Simulation summary

La$_{4}$Sb$_{3}$Cl (I4/mmm) by r2SCAN+rVV10 => density 6.05 g/cm³, energy above competing phases 30 meV/atom, cohesive energy 4.97 eV/atom, states at Fermi level 0.41 per eV per atom